First-principles data

Ti4C2SSe (P-6m2), (11-20) surface, 6.4 Å film by HSE06 → density of electronic states g(E) within roughly 0.2 eV on either side of the Fermi level 0.280 states/eV per atom
TaMn, (110) film, about 13 Å thick, with Co for the outermost Mn by r2SCAN → density of electronic states g(E) within roughly 0.2 eV on either side of the Fermi level 0.359 states/eV per atom
titanium ruthenium cobalt silicide (Ti₂RuCoSi₂) (No. 31), (010) face, film 12.2 angstroms in thickness by PBEsol → density of electronic states g(E) within roughly 0.2 eV on either side of the Fermi level 0.843 states/eV per atom
Ti3Rh2Pt2 (C2/m), (001) surface, 18.8 Å film by r2SCAN → density of electronic states g(E) within roughly 0.2 eV on either side of the Fermi level 0.723 states/eV per atom
Ca-Au-Zn compound Ca₆AuZn₅ (No. 65), (010) face, film 15.3 angstroms in thickness by r2SCAN → density of electronic states g(E) within roughly 0.2 eV on either side of the Fermi level 0.707 states/eV per atom
PtSbSe(010) slab (No. 31), film 20.7 angstroms in thickness by r²SCAN+SOC → density of electronic states g(E) within roughly 0.2 eV on either side of the Fermi level 0.483 states/eV per atom
Ba-Ca-Pd compound BaCa₃Pd (No. 194) by optB88-vdW (remark: doubtful) → density of electronic states g(E) within roughly 0.2 eV on either side of the Fermi level 0.775 states/eV per atom
WC-type HfS (P-6m2), (11-20) surface, 6.7 Å film by LDA → density of electronic states g(E) within roughly 0.2 eV on either side of the Fermi level 0.824 states/eV per atom
Ta2CoAl3 (P63/mmc), (10-10) surface, 13.2 Å film by r2SCAN → density of electronic states g(E) within roughly 0.2 eV on either side of the Fermi level 0.597 states/eV per atom
Mn-Pt-Al compound MnPt₂Al (No. 123), (110) face, film 8.0 angstroms in thickness by r2SCAN (remark: not the ground state; doubtful) → density of electronic states g(E) within roughly 0.2 eV on either side of the Fermi level 0.453 states/eV per atom
Sc-Pt-Ni compound Sc₄PtNi₃ (No. 166), (112̄0) face, film 11.2 angstroms in thickness by HSE12s → density of electronic states g(E) within roughly 0.2 eV on either side of the Fermi level 0.539 states/eV per atom
Sc-Ir-Pt compound Sc₂IrPt (No. 123) by PBEsol (remark: doubtful) → density of electronic states g(E) within roughly 0.2 eV on either side of the Fermi level 0.459 states/eV per atom
Sr-Pt-Ga compound SrPtGa (No. 187), (112̄0) face, film 4.3 angstroms in thickness by r2SCAN (remark: doubtful) → density of electronic states g(E) within roughly 0.2 eV on either side of the Fermi level 0.470 states/eV per atom
niobium selenide (Nb₅Se₄) (No. 87), (110) face, film 20.9 angstroms in thickness by MVS → density of electronic states g(E) within roughly 0.2 eV on either side of the Fermi level 0.465 states/eV per atom
MnP-type NiSi by HSEsol → density of electronic states g(E) within roughly 0.2 eV on either side of the Fermi level 0.181 states/eV per atom
Zr-Ga compound Zr₃Ga₇ (No. 12), (100) face, film 15.0 angstroms in thickness by r2SCAN → density of electronic states g(E) within roughly 0.2 eV on either side of the Fermi level 0.380 states/eV per atom